With LDA, we obtain for tetragonal PdNiSn4 [P4/mmm] a V/N of 20.7 Å3/atom.